Simulation summary

Compound & Symmetry & System & Theory & Surface energy σ [J/m²] \\
\hline
RuPd2NiGe2 & P-4m2 & (001) surface, 13.0 Å film & DFT-PBE & 1.15 \\